Calculated properties

formula & case & theory & remark & log10 of the equilibrium fractional coverage of the molecular (non-dissociated) precursor state at 250 °C, ignoring its reactions \\
\hline
methyl-functionalized amorphous SiO2 (model of SiOCH) with 2.8 Si-CH3/nm² and 1.4 OH/nm² & bis(1-dimethylamino-2-propoxo)nickel adsorbed, in-plane cell area 1.45 nm², pressure of the gas 10 Pa & transition-state theory on optB88-vdW//r²SCAN+rVV10 & not checked against measurements; one patch of a glass that a learned potential made; the slab may have a lower form & -0.6 \\